Calculated properties

- RuRh2In (Fm-3m): hybrid DFT (HSE06) (remark: doubtful: the cell is unstable against strain in DFT) bulk modulus B 184 GPa
- CaSc2Te3 (P-3m1): SevenNet-l3i5 (machine-learned potential) (remark: without LO-TO splitting) maximum zone-center phonon frequency (no LO-TO splitting) 188 cm^-1
- NbCsNa2O4 (I-42m, #121): DFT (LDA) electron effective mass m* 0.61 m_0
- ordered Mg0.5Zn0.5S (P-4m2, #115): DFT (r2SCAN) cell length a 3.896 angstrom, unit-cell parameter c 5.541 angstrom, crystallographic density Dx 3.037 g/cm3, mean nearest-neighbour distance 2.372 angstrom, shortest Zn–neighbor distance in the first coordination shell 2.352 angstrom, longest Zn–neighbour distance in the first coordination sphere 2.352 angstrom
- ZnMgLi2H6 (R3, #146): N12 volume 8.6 Å³/atom
- GaIn3Se2S2 (R3m, #160), at 3 GPa: TASK calculated E_gap 1.82 eV
- CGeSi4 (Imm2, #44): PET-OMAD-S (machine-learned potential) Hill-averaged shear modulus GH 59.69 GPa, E_Hill 151.4 GPa, Poisson's ratio νH in the Hill approximation 0.268, theoretical Vickers hardness (Hv, empirical model) 9.013 GPa, longitudinal sound velocity vl (polycrystalline) 7.580 km s⁻¹, transverse sound velocity vt of the polycrystalline aggregate 4.267 km s⁻¹
- PtRhMnSc (F-43m, #216): MACE-MPA-0 (machine-learned potential) (remark: without LO-TO splitting) maximum zone-center phonon frequency (no LO-TO splitting) 237 cm^-1
- LiLa5S8 (I-4, #82): DFT (r2SCAN) cell length a 8.698 angstrom, unit-cell parameter c 8.777 angstrom, crystallographic density Dx 4.792 g/cm3, mean nearest-neighbour distance 2.883 angstrom, average distance from La to its 8 nearest neighbors 3.019 angstrom
- CaB2GeO6 (R-3, #148): DFT (LDA) electron effective mass m* 1.28 m_0
- Li2KSb (Fm-3m, #225): AM05 electron effective mass m* 0.48 m_0
- SnSiGe2 (R3m), +3% biaxial strain in the (0001) plane: DFT-PBEsol cell length a 4.238 angstrom, unit-cell parameter c 19.99 angstrom, crystallographic density Dx 4.679 g/cm3, mean nearest-neighbour distance 2.486 angstrom, shortest Sn–neighbor distance in the first coordination shell 2.617 angstrom, longest Sn–neighbour distance in the first coordination sphere 2.653 angstrom
- AlWNbTi (P4mm, #99), at 5 GPa: DFT (r2SCAN) (remark: without LO-TO splitting) maximum zone-center phonon frequency (no LO-TO splitting) 327 cm^-1
- ordered AlP0.6As0.4 (R3m, #160), -1.2% biaxial strain in the (0001) plane: DFT-PBEsol lowest zone-centre optic mode frequency (negative when imaginary) 53.87 cm^-1, isotropic average of the lattice thermal conductivity tensor at 300 K 41.33 W/(m·K), κ_lat ⊥ c at 300 K 48.32 W/(m·K), κL,c(300 K) 27.37 W/(m·K), directionally averaged lattice thermal conductivity at 300 K without isotope scattering 41.33 W/(m·K)
- AuPd2 (C2/c, #15): hybrid DFT (HSE06) DOS near EF (about ±0.2 eV) 1.060 states/eV per atom
- Zr2O (P-3m1, #164): revTPSS volume 16.0 Å³/atom
- L21 GaCo2Hf, -3% uniaxial strain along [111]: BEEF-vdW lowest zone-centre optic mode frequency (negative when imaginary) 183.4 cm^-1
- AlGaSrSe4 (P4/nbm, #125): DFT-PBEsol bulk modulus B 34 GPa
- Mo5Nb (Cmmm, #65): hybrid DFT (HSE06) Debye temperature (elastic) 472.7 K
- Zn2MnI6 (P-31m): r²SCAN+rVV10 E_form -0.93 eV/atom
- LaCsSeTe (R3m, #160): DFT-PBEsol electron effective mass m* 0.54 m_0
- Sn2SSe2Te (P3m1): rev-vdW-DF2 lowest zone-centre optic mode frequency (negative when imaginary) 26.87 cm^-1
- In2Pd3 (P-3m1, #164): DFT (r2SCAN) bulk resistivity × MFP, c direction 11.69 10⁻¹⁶ Ω m²
- SrZrF6 (Fm-3m): GW (G0W0 from r²SCAN) calculated minimum direct energy gap 10.91 eV
- Mg2Cd3S5 (R3m), +0.75% biaxial strain in the (0001) plane: MN15 calculated E_gap 4.01 eV
- β-GaCo, +2% uniaxial strain along [001]: DFT-PBEsol (remark: doubtful: the average over energy may be far from the value at the Fermi level itself, and can even change the other way) DOS near EF (about ±0.2 eV) 0.618 states/eV per atom, average electron speed at the Fermi level 2.840 10⁵ m/s
- MoSi2 (P4/mmm, #123): DFT (r2SCAN) bulk resistivity × MFP, c direction 5.586 10⁻¹⁶ Ω m²
- Bi2CdSrCs2 (P-4m2, #115): HSE12 bulk modulus B 16 GPa
- InAl3Ga3P4Sb3 (Cm), -1.5% biaxial strain in the (001) plane: SevenNet-0+D3(BJ) (machine-learned potential) lowest zone-centre optic mode frequency (negative when imaginary) 30.45 cm^-1
- Ga3Ti4 (P6/mmm, #191): hybrid DFT (HSE06) bulk modulus B 131 GPa
- Ga2AlZn3Y6 (Immm, #71): DFT-PBEsol longitudinal sound velocity vl (polycrystalline) 4.748 km s⁻¹, transverse sound velocity vt of the polycrystalline aggregate 2.749 km s⁻¹, Debye temperature (elastic) 324.1 K
- LiCsO (P4/nmm, #129): TPSS (remark: doubtful: it relaxed to a cell whose proportions differ from the given one's by over 8%) volume 21.1 Å³/atom